DFT results

Task: estimate the LAK on r2SCAN geometries result for an H atom (of a hydroxyl; nearest O at 0.966 and 2.39 Å; its O has Zn at 2.00 Å (which has 3 O), In at 2.20 Å (5 O), In at 2.36 Å (6 O)) at interstitial H (charge -1; as a hydroxyl; nearest metals Zn at 2.4 Å, In at 2.7 Å, In at 2.8 Å, Zn at 2.9 Å and In at 2.9 Å) in amorphous InGaZnO4 of low density (4.75 g/cm³) (remark: such values missed their lab check, which had only other elements; a learned potential made the glass; metals trap two of the electrons, and in HSE06 such forms are almost never as stable as charge +1; includes a lasting rearrangement of the glass).
Answer: quadrupole coupling C_Q of ²H 0.304 MHz and field-gradient asymmetry η 0.02